At the HSE level, RbInO in C2/m shows a computed least direct gap of 1.71 eV and a computed band gap with spin-orbit coupling of 1.11 eV.
According to HSE, Sr3NpZr2N6 in C2/m has a computed least direct gap of 0.96 eV.
According to HSE, tetragonal scheelite BiVO4 in I41/a has a computed least direct gap of 3.37 eV, a computed band gap with spin-orbit coupling of 3.10 eV and a computed least direct gap with spin-orbit coupling of 3.18 eV.
According to HSE, Gd2P3N7 in P-42_1m has a computed least direct gap of 4.96 eV.